formula  theory  shortest Ru–Al bond length between adsorbate and surface [angstrom]  shortest bond from adsorbate Ru to surface Ru [angstrom]  shortest N–Al bond length between adsorbate and surface [angstrom]  Ru–C bond distance in the adsorbate [angstrom]  length of the longest C-N bond within the adsorbed species [angstrom]  intramolecular C–C bond length of the adsorbed species [angstrom]
Al-terminated RuAl(100) slab carrying adsorbed Ru(CH₃NC(CH₃)NCH₂)  rev-vdW-DF2  2.44  2.83  1.96  2.07  1.46  1.51